First-principles data

Task: estimate the DFT-LDA result for a (1 0 0)-oriented surface of tetragonal Zn₂CdS₃ in No. 119 (3.9 Å thin film).
Answer: valence band maximum below the vacuum level 5.96 eV

When CrF3 (R-3c) is measured, a = 4.989, c = 13.219 Å (VF3 type).
Q: What does GGA-PBEsol give for rhombohedral CrF₃ in No. 167?
A: The unit cell dimension a is 4.908 angstrom and the unit-cell edge length c is 13.22 angstrom.

When ZrO2 (phase not stated) is measured, the electron affinity is 2.07 eV.
Q: What does HSE06@PBE give for a (1 0 0)-oriented surface of ferroelectric orthorhombic ZrO₂ (5.3 Å thin film)?
A: The conduction band minimum below the vacuum level is 2.88 eV.

Task: estimate the GGA-PBEsol result for a (0001)-oriented surface of C40 TaSi₂ in No. 180 (13.2 Å thin film).
Answer: density of states within about 0.2 eV of the Fermi energy 0.655 states/eV per atom

Task: estimate the PET-OMat-S (machine-learned potential) result for tetragonal Bi₆HfSr in No. 123.
Answer: elastic tensor component C44 12.46 GPa

Q: What does GGA-PBE give for orthorhombic PtSnSe₄ in No. 74?
A: The hole effective mass m_h* harmonically averaged over directions is 0.557 m_0.

Task: estimate the vdW-DF-cx result for a (11-20)-oriented surface of ferroelectric NbLiO₃ (5.1 Å thin film).
Answer: valence band maximum below the vacuum level 6.25 eV

Task: estimate the Stillinger-Weber (force field) result for a sheet of W3Te4S2 (remark: doubtful: the cell and its end members may not have kept one structure).
Answer: enthalpy of mixing from the two-dimensional end members WTe₂ and WS₂ of the same structure type 50.62 meV atom⁻¹